Computed values

gaseous TiClI⁺ (doublet, cation of: chloroiodotitanium) was studied in ωB97X-D3(BJ), where its ZPE correction equals 0.059 eV.
Within ωB97X-D3(BJ), gaseous TeO2Br2⁻ (doublet, anion of: dibromodioxotellurium) is found to have a ZPE correction of 0.177 eV, a lowest harmonic vibrational wavenumber of 42 cm-1 and a highest harmonic vibrational frequency of 866 cm-1.